First-principles data

AMSET (on HSE06's bands) gives FePS in P2<sub>1</sub>/c, monoclinic a photodiode electron mobility μ<sub>n</sub> of 47.1 cm²/Vs and a hole mobility in the photodiode of 650.1 cm²/Vs. AMSET (on r2SCAN's bands) gives DyCsO<sub>2</sub> in P6<sub>3</sub>/mmc, hexagonal a photodiode electron mobility μ<sub>n</sub> of 41.5 cm²/Vs and a hole mobility in the photodiode of 5.1 cm²/Vs. AMSET (on r2SCAN's bands) predicts that Ca3AlN3 in P21/c has a photodiode electron mobility μ<sub>n</sub> of 88.1 cm²/Vs and a hole mobility in the photodiode of 2.4 cm²/Vs. AMSET (on r2SCAN's bands) gives Zn3TeSe2 in Imm2 (wavelength: 580, thickness: 500, diameter: 5, bias: 0, gap: HSE06, bands: semilocal) a photodiode electron mobility μ<sub>n</sub> of 544.1 cm²/Vs and a hole mobility in the photodiode of 81.5 cm²/Vs.